DFT results

Crystal, Symmetry, System, Functional, Remark, Result, measured
tetragonal La₂FeScO₆, P4/mmm, at the lattice parameters of La₂FeAlO₆, DFT-PBEsol, -, magnetic moment 0.22 μ_B/atom, -
CdF₂, -, "sheet, uniaxial ε = +3.2% along the shortest lattice translation", DFT-PBE, doubtful, hole effective mass m_h* harmonically averaged over directions 2.145 m_0, -
trigonal In₆N₅P, P3m1, -, DFT-PBEsol, -, a-axis length 3.615 Å; cell parameter along the c axis 17.89 Å; ρ_calc 6.476 g/cm³; ⟨d_NN⟩ 2.190 Å, -
rhombohedral HgGeO₃, R32, under 12 GPa pressure, DFT-PBEsol, -, volume change -6.194 %, -
monoclinic LiV₂O₄, P2₁/m, -3% uniaxial deformation along [001], DFT-PBEsol, -, magnetic moment 0.43 μ_B/atom, -
Pt2AgCu3, Pm, -, MACE-MPA-0 (machine-learned potential), -, atomic volume 14.3 A^3/atom, -
orthorhombic CoSiH₃, Cmcm, under 4 GPa pressure, rVV10, -, atomic volume 7.6 A^3/atom, -
β-SiC, -, -, PBEsol0, -, "calculated direct gap E_g,dir 6.491 eV", "smallest direct gap = 6.0 eV (3C, 298 K)"